First-principles data

Task: estimate the r²SCAN+SOC result for Pb2Cu2ScCa (space group P-3m1) (biaxial ε_∥ = +0.5%, (0001) plane).
Answer: density of states within about 0.2 eV of the Fermi energy 0.403 states/eV per atom and avg. in-plane stress (+ = tension) 0.577 GPa

Q: What does DFT-PBEsol give for SnPb3STe3 (space group R3m) (+2% uniaxial strain parallel to [0001])?
A: The volume per atom is 31 Å³ per atom.

Q: What does WC give for AlIn5N4As2 (space group P3m1)?
A: The density of states within about 0.4 eV of the Fermi energy is 0.163 states/eV per atom.

Task: estimate the PET-OMat-S (machine-learned potential) result for PtPdTi6 (space group Pm-3) (remark: without LO-TO splitting).
Answer: highest phonon wavenumber at q = 0 (without LO–TO splitting) 317 cm^-1

Q: What does PET-OMAD-S (machine-learned potential) give for SnPt2La (space group R-3m)?
A: The modulus of rigidity (Hill average) is 29.00 GPa, the Young's modulus (Voigt–Reuss–Hill average) is 79.33 GPa, the second-order elastic constant C11 is 169.2 GPa, the second-order elastic constant C12 is 92.24 GPa, the second-order elastic constant C13 is 70.02 GPa and the second-order elastic constant C33 is 119.1 GPa.

Q: What does DFT-PBEsol give for AuRb2Br (space group R-3m) (remark: without LO-TO splitting)?
A: The highest phonon wavenumber at q = 0 (without LO–TO splitting) is 90 cm^-1.

Q: What does DFT (r2SCAN) give for Hg3CdSe4 (space group P-43m)?
A: The density is 7.247 g/cc, the ⟨d_NN⟩ is 2.669 Å, the unit cell dimension a is 6.180 Å, the mean separation ⟨d⟩ between cadmium and its 4 closest neighbors is 2.661 Å and the mean separation ⟨d⟩ between mercury and its 4 closest neighbors is 2.681 Å.

Q: What does rVV10 give for Sr2SeI2 (space group P-3m1)?
A: The formation energy per atom is -2.1 eV per atom.

Q: What does DFT-PBEsol give for GeSnSeTe (space group R-3m)?
A: The density of states within about 0.2 eV of the Fermi energy is 0.019 states/eV per atom, the modulus of rigidity (Hill average) is 37.43 GPa, the Young's modulus (Voigt–Reuss–Hill average) is 91.73 GPa, the second-order elastic constant C11 is 102.9 GPa, the second-order elastic constant C12 is 23.25 GPa and the second-order elastic constant C13 is 40.96 GPa.

Task: estimate the DFT-PBEsol result for In4HfO8 (space group C2/m).
Answer: Debye temperature from elastic constants 342.8 K

Task: estimate the WC result for Cd2SrAs2O8 (space group R-3).
Answer: theoretical energy band gap 1.9 eV

Task: estimate the PET-MAD-S 1.6 (machine-learned potential) result for Tl2Ba2O5 (space group Ima2) (biaxial ε_∥ = +1.2%, (001) plane) (remark: without LO-TO splitting).
Answer: highest phonon wavenumber at q = 0 (without LO–TO splitting) 611 cm^-1

Q: What does PET-OMAD-S+D3(BJ) (machine-learned potential) give for Na2Li2CaP2 (space group R-3m) (-0.8% uniaxial strain along [1-100])?
A: The volume per atom is 18 Å³ per atom.

Task: estimate the DFT-PBEsol result for Pb2SSe (space group I4_1/amd) (P = 2 GPa) (remark: without LO-TO splitting).
Answer: highest phonon wavenumber at q = 0 (without LO–TO splitting) 189 cm^-1

Q: What does DFT-PBEsol give for GaAl2Sb3 (space group P3m1) (at 6 GPa)?
A: The volume per atom is 27 Å³ per atom.

Task: estimate the DFT-PBEsol result for RhWO4 (space group Cmmm) (in the unit cell of WCrO4).
Answer: ⟨d_NN⟩ 1.929 Å and avg. NN distance at the Rh site (6 neighbors) 1.971 Å

Task: estimate the hybrid DFT (HSE06) result for CuZr4Hf (space group P4/mmm) (in the unit cell of HfZr4Ag).
Answer: density of states within about 0.2 eV of the Fermi energy 0.875 states/eV per atom

Task: estimate the DFT (LDA) result for Zn3CdSe3Te (space group Cm) (-1.5% uniaxial strain parallel to [001]).
Answer: E_strained − E_unstrained 1.086 meV atom⁻¹ and uniaxial normal stress (compression negative) -0.947 GPa

Task: estimate the SevenNet-l3i5 (machine-learned potential) result for K6O2Te (space group P-31m).
Answer: modulus of rigidity (Hill average) 9.37 GPa, Young's modulus (Voigt–Reuss–Hill average) 24.87 GPa, second-order elastic constant C11 40.06 GPa, second-order elastic constant C12 20.41 GPa, second-order elastic constant C13 16.40 GPa and second-order elastic constant C33 31.64 GPa

Task: estimate the hybrid DFT (HSE06) result for CaPtP (space group I41md).
Answer: B_0 107 GPa

Q: What does DFT-PBEsol give for L12 titanium trialuminide (space group Pm-3m) ([110], [001] shear strain component = +1.5%)?
A: The wavenumber of the lowest-lying optical phonon at the Brillouin zone centre (negative if imaginary) is 261.0 cm^-1.

Task: estimate the DFT (r2SCAN) result for SbGa3N3As (space group P3m1).
Answer: density 5.698 g/cc, ⟨d_NN⟩ 2.015 Å, unit cell dimension a 3.305 Å, unit-cell parameter c 13.80 Å and avg. NN distance at the Sb site (4 neighbors) 2.518 Å

Q: What does HISS give for Ag2La2Mg2Si3Ge (space group C2)?
A: The theoretical energy band gap is 0.0 eV.

Task: estimate the DFT-PBEsol result for SnNi2Sb (space group P-6m2).
Answer: B_0 132 GPa